DFT results

crystal; symmetry; system; theory; result
Ge2Si; P-3m1; (0001) plane strained biaxially by +1.5%, remaining dimensions unchanged; Tersoff (force field); "energy relative to the unstrained structure 6.226 meV per atom; average in-plane normal stress (+ tensile, − compressive) 2.966 GPa"
In3Al3NP5; P3m1; under uniaxial strain of +1% in the [1-100] direction; r2SCAN+D4; "energy relative to the unstrained structure 0.709 meV per atom; σ (uniaxial, tension positive) 1.125 GPa"
SrZnO2; R-3m; -1% biaxial strain in the (10-10) plane; r2SCAN; "energy relative to the unstrained structure 1.672 meV per atom; average in-plane normal stress (+ tensile, − compressive) -1.416 GPa"
RbCsMgBrCl3; I4mm; +2% biaxial strain in the (001) plane; PBEsol+D3(BJ)+SOC; "energy relative to the unstrained structure 3.694 meV per atom; average in-plane normal stress (+ tensile, − compressive) 0.982 GPa"
3R-AgGaO2; -; [1-100]–[11-20] shear strain: +4.5%; PBEsol; "energy relative to the unstrained structure 5.862 meV per atom; shear stress σ_s 3.486 GPa"
ScBiSb2Se2Te4; Pm; (010) biaxial strain, ε = +0.5%; r2SCAN+D3(BJ); "energy relative to the unstrained structure 0.276 meV per atom; average in-plane normal stress (+ tensile, − compressive) 0.284 GPa"
beryllium mercury zinc sulfide (BeHgZnS3); Imm2; (100) biaxial strain, ε = +1.5%; r2SCAN+D4; "energy relative to the unstrained structure 3.997 meV per atom; average in-plane normal stress (+ tensile, − compressive) 2.190 GPa"
SrLaPSe; R3m; (0001) biaxial strain, ε = +0.8%; PET-MAD-S 1.6 (machine-learned potential); "energy relative to the unstrained structure 1.210 meV per atom; average in-plane normal stress (+ tensile, − compressive) 0.801 GPa"
InAl4P3As2; Imm2; -2.4% biaxial strain in the (001) plane; r2SCAN; "energy relative to the unstrained structure 10.28 meV per atom; average in-plane normal stress (+ tensile, − compressive) -3.143 GPa"
gamma-GeTe; Pnma; (001) biaxial strain, ε = +1%; rVV10; "energy relative to the unstrained structure 1.262 meV per atom; average in-plane normal stress (+ tensile, − compressive) 0.663 GPa"
magnesium zinc oxide (MgZn3O4); P3m1; under uniaxial strain of +2.25% in the [0001] direction; PBEsol; "energy relative to the unstrained structure 2.188 meV per atom; σ (uniaxial, tension positive) 3.145 GPa"
intermetallic Co2AgAl; P3m1; under uniaxial strain of +1% in the [1-100] direction; SevenNet-l3i5 (machine-learned potential); "energy relative to the unstrained structure 0.412 meV per atom; σ (uniaxial, tension positive) 0.976 GPa"
cesium rubidium calcium hydride (CsRbCaH4); I4mm; [100]–[001] shear strain: +4.5%; PET-OMAD-S (machine-learned potential); "energy relative to the unstrained structure 1.164 meV per atom; shear stress σ_s 0.434 GPa"
wolframite-type InVO4; P2/c; +1.5% biaxial strain in the (001) plane; BEEF-vdW; "energy relative to the unstrained structure 3.268 meV per atom; average in-plane normal stress (+ tensile, − compressive) 3.233 GPa"
MgZnSSe; P-4m2; (001) biaxial strain, ε = +2%; PBEsol; "energy relative to the unstrained structure 3.398 meV per atom; average in-plane normal stress (+ tensile, − compressive) 1.185 GPa"
lanthanum manganese zinc nitride (La6MnZnN2); I4/mmm; (110) biaxial strain, ε = -2.4%; MACE-MPA-0 (machine-learned potential); "energy relative to the unstrained structure 7.443 meV per atom; average in-plane normal stress (+ tensile, − compressive) -1.975 GPa"
SrMgAg5; I-4m2; +1.5% uniaxial strain along [001], other dimensions held; PET-OMAD-S (machine-learned potential); "energy relative to the unstrained structure 1.667 meV per atom; σ (uniaxial, tension positive) 1.726 GPa"
GaAl2N3; Imm2; +1.5% uniaxial strain along [001], other dimensions held; MACE-MPA-0 (machine-learned potential); "energy relative to the unstrained structure 1.985 meV per atom; σ (uniaxial, tension positive) 3.829 GPa"
HfTiN2O; I4mm; (110) plane strained biaxially by +1.6%, remaining dimensions unchanged; PBEsol; "energy relative to the unstrained structure 9.819 meV per atom; average in-plane normal stress (+ tensile, − compressive) 6.381 GPa"
rock-salt CdS; Fm-3m; -1% biaxial strain in the (110) plane; rVV10; "energy relative to the unstrained structure 1.679 meV per atom; average in-plane normal stress (+ tensile, − compressive) -1.288 GPa"
beryllium zinc selenide (BeZnSe2); P-4m2; under uniaxial strain of +1% in the [001] direction; SOGGA; "energy relative to the unstrained structure 0.386 meV per atom; σ (uniaxial, tension positive) 0.711 GPa"
lithium cadmium gallium sulfide (LiCd2GaS4); I-42m; (001) biaxial strain, ε = -1.5%; PET-OMat-S (machine-learned potential); "energy relative to the unstrained structure 1.648 meV per atom; average in-plane normal stress (+ tensile, − compressive) -0.761 GPa"
InGa2AlSb4; P-42m; +1% biaxial strain in the (001) plane; r2SCAN+rVV10; "energy relative to the unstrained structure 1.443 meV per atom; average in-plane normal stress (+ tensile, − compressive) 0.756 GPa"
AgCuHgSnS4; I-4; (100) biaxial strain, ε = +1%; MACE-MPA-0 (machine-learned potential); "energy relative to the unstrained structure 0.575 meV per atom; average in-plane normal stress (+ tensile, − compressive) 0.392 GPa"
Cu2ZnSiS2Te2; C2; (001) biaxial strain, ε = +0.75%; SCAN+rVV10; "energy relative to the unstrained structure 0.672 meV per atom; average in-plane normal stress (+ tensile, − compressive) 0.824 GPa"
WMo2STe3Se2; Cm; (001) biaxial strain, ε = +3%; r2SCAN+rVV10; "energy relative to the unstrained structure 22.97 meV per atom; average in-plane normal stress (+ tensile, − compressive) 5.091 GPa"
trigonal Se; P3_121; (0001) plane strained biaxially by +4.5%, remaining dimensions unchanged; rev-vdW-DF2; "energy relative to the unstrained structure 10.43 meV per atom; average in-plane normal stress (+ tensile, − compressive) 1.345 GPa"
magnesium oxide (MgO); Fm-3m; under uniaxial strain of -2% in the [001] direction; PET-OMAD-S (machine-learned potential); "energy relative to the unstrained structure 3.179 meV per atom; σ (uniaxial, tension positive) -5.625 GPa"
Na4AuIBrCl; P2/m; under uniaxial strain of -1.6% in the [001] direction; LDA; "energy relative to the unstrained structure 0.483 meV per atom; σ (uniaxial, tension positive) -0.394 GPa"
Ga4P2AsSb; P3m1; uniaxial ε_[1-100] = +2%, ε_⊥ = 0; PET-OMat-S (machine-learned potential); "energy relative to the unstrained structure 3.037 meV per atom; σ (uniaxial, tension positive) 2.035 GPa"
gallium aluminum nitride (GaAl4N5); Immm; under uniaxial strain of +3% in the [010] direction; r2SCAN; "energy relative to the unstrained structure 7.054 meV per atom; σ (uniaxial, tension positive) 8.662 GPa"
intermetallic Pb7Sn3; C2/m; (001) plane strained biaxially by +2%, remaining dimensions unchanged; PET-OMAD-S (machine-learned potential); "energy relative to the unstrained structure 6.390 meV per atom; average in-plane normal stress (+ tensile, − compressive) 1.676 GPa"